Computed values

| crystal | case | functional | remark | result |
|---|---|---|---|---|
| non-crystalline In–Ga–Zn oxide with [In]:[Ga]:[Zn] = 1:3:2 | H atom (of a hydroxyl; nearest O at 0.988 and 1.63 Å; its O has Ga at 1.91 Å (which has 5 O), Zn at 2.38 Å (5 O), In at 2.44 Å (4 O)) at interstitial H (charge -1; as a hydroxyl; nearest metals Ga at 2.4 Å, Ga at 2.5 Å, Zn at 2.6 Å, Zn at 2.7 Å and In at 2.8 Å) | DFT (r2SCAN) | such values missed their lab check, which had only other elements; a learned potential made the glass; metals trap two of the electrons, and in HSE06 such forms are almost never as stable as charge +1 | ²H quadrupole coupling C_Q (eQV_zz/h) 0.213 MHz; η (EFG) 0.10 |
| α-cristobalite SiO₂(101) surface with 4.9 single silanols/nm² | etch step (*O)2SiF2 + H2S(g) → (*O)SiF2(SH) + *OH (H2S breaking the Si-O back bond; once the site has reacted with 1 HF), 1.63 nm² supercell | r2SCAN+rVV10 | - | computed electronic gap of the starting thin slab model, counting surface states 6.61 eV; computed thin-slab band gap including surface states at the transition state 6.48 eV; computed E_g of the thin slab with adsorbed products, surface states included 5.96 eV |
| gaseous BCl2(OSiMe3) | name: dichloro(trimethylsiloxy)borane | ωB97X-D3(BJ) | - | zero-point vibrational energy 3.364 eV |
| Au substitutional at the Mo site of freestanding single-layer 2H-MoSe₂ | - | r2SCAN+rVV10 | - | most stable charge state for E_F at midgap 0.00 e |